Calculated properties

W$_{5}$Mo$_{4}$ [I4/mmm]
functional: optPBE-vdW
V/N: 16.1 Å3/atom